HfNbMnCo (F-43m)
functional: HSE06
magnetic moment: 0.31 μB/atom

Na3TeH (Pm-3m), neutral Te vacancy, 40-atom cell, from the pure elements
functional: r2SCAN
defect formation energy: 4.59 eV